Computed values

* hexagonal Sm(OH)$_3$: HSE06+D3 formation energy -2.07 eV/atom; vs lab value: formation enthalpy -1292 kJ/mol, or -1.913 eV/atom (298.15 K)